According to rev-vdW-DF2, La2FeZnC [P4/mmm, #123] has a density of electronic states g(E) within roughly 0.4 eV on either side of the Fermi level of 0.749 states/eV per atom.

At the r2SCAN level, La2ZnGe [Fm-3m, #225] shows a unit cell dimension a of 7.490 angstrom.

At the SCAN+rVV10 level, a Zn-on-Al substitution in Sc2InAlN4 [Cmmm, #65] (1 in 6) shows a calculated width of the largest electronic gap close to E_F of 1.384 eV and a calculated gap between the highest occupied and lowest unoccupied levels of 0.000 eV.

According to r2SCAN, a Rb-on-Sr substitution (8-fold site) in β-strontium orthosilicate [P2_1/c, #14] (1 in 8) has a unit cell dimension a of 5.746 angstrom, a lattice constant b of 7.150 angstrom, a lattice parameter c of 11.19 angstrom, an average of the 8 shortest interatomic distances from the doping site of 2.804 angstrom and a relative change in volume per atom of 3.970 %.

At the MS-B86bl level, a (010) slab of Ti2CrCN2 [Immm, #71] (8.3 Å film) (remark: doubtful: it includes the strain energy of another functional's geometry) shows a surface energy of 1.4 J m-2.

According to r²SCAN+rVV10, Ge2AlTaO6 [R3, #146] has a hole effective mass (harmonic mean over directions) of 0.587 m0.

Experimentally, undoped MgTi2O5 (Cmcm) has a band gap of 3.6 eV (298 K). At the PBE0 level, Cu substituting for Ti in karrooite (MgTi2O5) [Cmcm] (12.5% Cu) (remark: doubtful) shows a calculated width of the largest electronic gap close to E_F of 2.371 eV.

At the PBEsol level, a neutral Si vacancy in ZnMnSiO5 [P-1, #2] (32-atom cell, from the pure elements) (remark: not the ground state) shows an E_f of 10.8 eV.